First-principles data

cadmium(II) telluride (CdTe) in F-43m, no. 216, pure shear stress on the (111) plane in the [-1-12] direction / r2SCAN meta-GGA (remark: this method missed its lab check; in r2SCAN an instability sets in before the peak) / ideal shear strength τ_max (first peak of true stress vs. strain) 4.45 GPa / theoretical shear strength normalised by the shear modulus 0.423
aluminium arsenide (AlAs) in F-43m, no. 216, pure shear stress on the (111) plane in the [-1-12] direction / HSE06 on r²SCAN geometries (remark: the same calculation in r2SCAN missed its lab check; in r2SCAN an instability sets in before the peak) / theoretical shear strength estimated at the r2SCAN peak-stress strain 12.2 GPa